{"compound": "InGaZnO4 (R3m) with [Ge_Ga] = 7.7×10²⁰ cm⁻³ (6.25% of all Ga sites)", "system": "ordered uncharged dopants in a crystal with separate gallium and zinc layers, r2SCAN-optimized lattice of the undoped material, spin-orbit effects ignored", "method": "TASK on r²SCAN geometries", "remark": "the same calculation in HSE06 missed its lab check", "theoretical host band gap change from the same number of free electrons alone (jellium countercharge, no dopant atoms) [eV]": -0.023, "blue shift of the absorption edge of the undoped host at the same electron concentration in jellium [eV]": 0.906, "optical effective mass for the same electron doping modelled by a uniform neutralising background instead of dopants [m_e]": 0.399, "unscreened Drude plasma energy with the dopants replaced by jellium at the same free-electron density [eV]": 1.63}
{"compound": "GaAs (F-43m) with Zn on 1.56% of the Ga sites (3.4×10²⁰ cm⁻³)", "system": "periodic array of neutral dopants, at the undoped r2SCAN lattice, no spin-orbit coupling", "method": "LAK on r²SCAN geometries", "remark": "the same calculation in HSE06 missed its lab check", "theoretical band gap change of the undoped host at the same hole concentration in a jellium background [eV]": 0.000, "blue shift of the absorption edge of the undoped host at the same hole concentration in jellium [eV]": 0.281, "hole effective mass from the plasma frequency (undoped host in jellium, same p) [m_e]": 0.411, "bare plasma energy of the undoped host with the same number of holes in jellium [eV]": 1.07}